## B2 GaRh [Pm-3m], (110) face
the study of adsorption in HSE06 (starting from r²SCAN's structures) results
energy of hydrogen adsorption with the Heyd–Scuseria–Ernzerhof (HSE06) functional: -0.31 eV

## ZrRh2 [Pnma], (001) surface
the study of adsorption in HSE06 (starting from r²SCAN's structures) results
energy of hydrogen adsorption with the Heyd–Scuseria–Ernzerhof (HSE06) functional: -0.98 eV
OH adsorption energy (HSE06): -0.96 eV
HSE06-calculated ΔE_H* − ΔE_OH*: -0.03 eV

## Ba2VSe4 [P21/m], (10-1) surface, slab: large
the study of adsorption in HSE06 (starting from r²SCAN+rVV10's structures) results
energy of hydrogen adsorption with the Heyd–Scuseria–Ernzerhof (HSE06) functional: 0.26 eV

## AuPd8Zn2 [C2/m], (51-1) face
the study of adsorption in HSE06 (starting from r²SCAN's structures) results
energy of hydrogen adsorption with the Heyd–Scuseria–Ernzerhof (HSE06) functional: -0.66 eV
energy of sulfur adsorption with the Heyd–Scuseria–Ernzerhof (HSE06) functional: -1.27 eV
HSE06 adsorption energy difference ΔE_H* − ΔE_S*: 0.61 eV

## TaRu4Al4 [Cmmm], (010) surface
the study of adsorption in HSE06 (starting from r²SCAN's structures) results
energy of hydrogen adsorption with the Heyd–Scuseria–Ernzerhof (HSE06) functional: -0.14 eV
CO adsorption energy (HSE06): -0.56 eV
HSE06-calculated ΔE_H* − ΔE_CO*: 0.42 eV

## Ni2Sb [P4/nmm], (001) face
the study of adsorption in HSE06 (starting from r²SCAN's structures) results
energy of hydrogen adsorption with the Heyd–Scuseria–Ernzerhof (HSE06) functional: 0.25 eV
CO adsorption energy (HSE06): -1.32 eV
HSE06-calculated ΔE_H* − ΔE_CO*: 1.57 eV

## ScTa2C3 [Immm], (001) surface
the study of adsorption in HSE06 (starting from r²SCAN's structures) results
energy of hydrogen adsorption with the Heyd–Scuseria–Ernzerhof (HSE06) functional: -0.33 eV

## AlSi3Ti2 [Amm2], (001) face
the study of adsorption in HSE06 (starting from r²SCAN's structures) results
remark: on one of two sides that nearly tie
energy of hydrogen adsorption with the Heyd–Scuseria–Ernzerhof (HSE06) functional: 0.26 eV
energy of nitrogen adsorption with the Heyd–Scuseria–Ernzerhof (HSE06) functional: -0.64 eV
HSE06 adsorption energy difference ΔE_H* − ΔE_N*: 0.90 eV

## brannerite-type CeO6Ti2, (20-1) face
the study of adsorption in HSE06 (starting from r²SCAN's structures) results
energy of hydrogen adsorption with the Heyd–Scuseria–Ernzerhof (HSE06) functional: -1.30 eV

## K6MnS12Sb5 [C2], (001) face, slab: large
the study of adsorption in HSE06 (starting from r²SCAN+rVV10's structures) results
energy of hydrogen adsorption with the Heyd–Scuseria–Ernzerhof (HSE06) functional: -0.38 eV

## Al2CaCu3 [Pnma], (101) face
the study of adsorption in HSE06 (starting from r²SCAN's structures) results
energy of hydrogen adsorption with the Heyd–Scuseria–Ernzerhof (HSE06) functional: -0.68 eV
energy of nitrogen adsorption with the Heyd–Scuseria–Ernzerhof (HSE06) functional: -0.63 eV
HSE06 adsorption energy difference ΔE_H* − ΔE_N*: -0.05 eV

## Ni2Sn5 [I4/m], (110) face
the study of adsorption in HSE06 (starting from r²SCAN's structures) results
energy of hydrogen adsorption with the Heyd–Scuseria–Ernzerhof (HSE06) functional: 0.12 eV

## ordered Hf0.5Ti0.5F3 [Fm-3m], (100) face, slab: large
the study of adsorption in HSE06 (starting from r²SCAN's structures) results
energy of hydrogen adsorption with the Heyd–Scuseria–Ernzerhof (HSE06) functional: 0.18 eV

## Pt7Sc3Si4 [C2/m], (112) face
the study of adsorption in HSE06 (starting from r²SCAN's structures) results
energy of hydrogen adsorption with the Heyd–Scuseria–Ernzerhof (HSE06) functional: -0.49 eV
energy of sulfur adsorption with the Heyd–Scuseria–Ernzerhof (HSE06) functional: -1.53 eV
HSE06 adsorption energy difference ΔE_H* − ΔE_S*: 1.05 eV

## CHf2N [R-3m], (10-14) face
the study of adsorption in HSE06 (starting from r²SCAN's structures) results
energy of hydrogen adsorption with the Heyd–Scuseria–Ernzerhof (HSE06) functional: 0.22 eV
energy of nitrogen adsorption with the Heyd–Scuseria–Ernzerhof (HSE06) functional: 0.21 eV
HSE06 adsorption energy difference ΔE_H* − ΔE_N*: 0.01 eV

## Ge18Hf17 [P2_1], (001) face
the study of adsorption in HSE06 (starting from r²SCAN's structures) results
energy of hydrogen adsorption with the Heyd–Scuseria–Ernzerhof (HSE06) functional: -0.56 eV
energy of nitrogen adsorption with the Heyd–Scuseria–Ernzerhof (HSE06) functional: -1.09 eV
HSE06 adsorption energy difference ΔE_H* − ΔE_N*: 0.52 eV

## CuAg5Zn4Al2 [Pmm2], (001) surface
the study of adsorption in HSE06 (starting from r²SCAN's structures) results
energy of hydrogen adsorption with the Heyd–Scuseria–Ernzerhof (HSE06) functional: 0.07 eV
CO adsorption energy (HSE06): -0.52 eV
HSE06-calculated ΔE_H* − ΔE_CO*: 0.59 eV

## CuIr [R-3m], (0001) face
the study of adsorption in HSE06 (starting from r²SCAN's structures) results
energy of hydrogen adsorption with the Heyd–Scuseria–Ernzerhof (HSE06) functional: -0.43 eV
CO adsorption energy (HSE06): -0.84 eV
HSE06-calculated ΔE_H* − ΔE_CO*: 0.41 eV

## ordered Mg0.75Zn0.25O [I4/mmm], (110) face
the study of adsorption in HSE06 (starting from r²SCAN's structures) results
remark: at this coverage
energy of hydrogen adsorption with the Heyd–Scuseria–Ernzerhof (HSE06) functional: -0.60 eV

## hematite (Fe2O3), (01-12) face, slab: large
the study of adsorption in HSE06 (starting from r²SCAN's structures) results
energy of hydrogen adsorption with the Heyd–Scuseria–Ernzerhof (HSE06) functional: -0.73 eV

## K2S3SbSe2V [P2_1/m], (011) face
the study of adsorption in HSE06 (starting from r²SCAN+rVV10's structures) results
energy of hydrogen adsorption with the Heyd–Scuseria–Ernzerhof (HSE06) functional: -0.25 eV

## HfLa2NiO6 [P2_1/c], (010) face
the study of adsorption in HSE06 (starting from r²SCAN's structures) results
energy of hydrogen adsorption with the Heyd–Scuseria–Ernzerhof (HSE06) functional: -0.07 eV

## In3RhS6 [Fdd2], (100) face, slab: large
the study of adsorption in HSE06 (starting from r²SCAN's structures) results
energy of hydrogen adsorption with the Heyd–Scuseria–Ernzerhof (HSE06) functional: 0.07 eV

## LiCu3ZnSi2S7 [Cc], (010) surface, slab: large
the study of adsorption in HSE06 (starting from r²SCAN's structures) results
remark: at this coverage
energy of hydrogen adsorption with the Heyd–Scuseria–Ernzerhof (HSE06) functional: -0.19 eV